RPBE//rev-vdW-DF2 run on splitting of surface-bound HCOOH into surface-bound COOH and one H adatom on Ru(10-15) with C6H5C2H5 preadsorbed at an areal density of 1.8 nm⁻², 1.69 nm² cell, PhEt: ethylbenzene (remark: an adsorbed state may be short-lived; the saddle is mainly another motion than the bond's breaking; the top lies below the separated reactants or products) finished: reaction barrier measured from the adsorbed reactant = -0.18 eV